{"compound": "orthorhombic BiLa4Se2S", "space_group": "Imma", "method": "r2SCAN+rVV10", "Re(ε) at 633 nm": 3.5, "imaginary dielectric function ε_2(633 nm)": 3.3}
{"compound": "monoclinic PuCeSr2N4", "space_group": "P2/m", "method": "r2SCAN", "electron effective mass at 2° from the a axis [m_0]": 3.8, "b-axis electron effective mass [m_0]": 5.5, "electron m* at 2° relative to the a–b plane normal [m_0]": 8.5}
{"compound": "ScNi4Sn", "space_group": "F-43m", "method": "r2SCAN", "shear modulus G [GPa]": 65.9, "Young's modulus (Y) [GPa]": 175, "Poisson ratio": 0.33, "mass density [g cm⁻³]": 8.28, "bulk modulus B [GPa]": 167, "universal anisotropy index (5G_V/G_R + K_V/K_R − 6)": 0.35}
{"compound": "TaNbAl6", "space_group": "P4/mmm", "method": "r2SCAN", "Ta-5d N(E_F) per eV per Ta atom": 0.45, "Nb-4d N(E_F) per eV per Nb atom": 0.50, "Al-3p N(E_F) per eV per Al atom": 0.024}